First-principles data

[DFT-PBEsol] CoNi3S4 (#215): density of states within about 0.4 eV of the Fermi energy = 0.818 states/eV per atom, electron spin polarization in an energy window around EF = 8.33 %, max. atomic spin moment ms = 0.892 μ_B, E_MCA (positive: easy axis, negative: easy plane) = 0.000 meV atom⁻¹, magnetocrystalline anisotropy energy density (positive for an easy axis) = 0.000 MJ/m³, orbital part of the moment on the most strongly magnetic element = 0.003 μ_B
[DFT (LDA)] ScInTe2 (#164), 1/1 superlattice: density of states within about 0.4 eV of the Fermi energy = 0.184 states/eV per atom
[DFT (r2SCAN)] Zr4Mn3Rh (P4/mmm): density of states within about 0.4 eV of the Fermi energy = 1.079 states/eV per atom, electron spin polarization in an energy window around EF = -35.79 %, max. atomic spin moment ms = 3.459 μ_B
[DFT-PBEsol] HfZrNi4Si4 (#65), 1/1 superlattice: density of states within about 0.4 eV of the Fermi energy = 0.581 states/eV per atom
[DFT (r2SCAN)] Zr4RhAg (#65): density of states within about 0.4 eV of the Fermi energy = 0.602 states/eV per atom
[r²SCAN+rVV10] TaRu2In (#225): density of states within about 0.4 eV of the Fermi energy = 0.240 states/eV per atom
[hybrid DFT (HSE06)] MoWCoNi (#123), 2/2 superlattice: density of states within about 0.4 eV of the Fermi energy = 0.492 states/eV per atom, electron spin polarization in an energy window around EF = 22.74 %, max. atomic spin moment ms = 1.721 μ_B
[WC] Nb3Ti2Mo2 (#166): density of states within about 0.4 eV of the Fermi energy = 1.190 states/eV per atom
[optB86b-vdW] HfFeIr2Co2Al2 (P-4m2): density of states within about 0.4 eV of the Fermi energy = 0.752 states/eV per atom, electron spin polarization in an energy window around EF = -41.07 %, max. atomic spin moment ms = 2.843 μ_B
[DFT (r2SCAN)] Sr2Ca2NiCo3 (Pm), 2 + 2 superlattice: density of states within about 0.4 eV of the Fermi energy = 0.661 states/eV per atom, electron spin polarization in an energy window around EF = -41.72 %, max. atomic spin moment ms = 1.617 μ_B
[PBEsol+SOC] NaLiTiCrSe4 (#3), 2/2 superlattice (remark: doubtful): density of states within about 0.4 eV of the Fermi energy = 0.440 states/eV per atom
[DFT (r2SCAN)] ScCo2AlGa (Cmmm), 1 + 1 superlattice: density of states within about 0.4 eV of the Fermi energy = 0.609 states/eV per atom